First-principles data

When BaSrTc2O6 (Fm-3m) is calculated with r²SCAN, the D_calc is 6.71 g/cc, the formation energy ΔE_cp relative to the most competing phases is 11 meV/atom and the cohesive energy (E_coh) is 5.75 eV atom⁻¹.

When CaMgCu (Pnma) is calculated with r²SCAN, the D_calc is 3.13 g/cc, the formation energy ΔE_cp relative to the most competing phases is 17 meV/atom, the cohesive energy (E_coh) is 2.67 eV atom⁻¹ and the D(E_F) is 0.49 per eV per atom.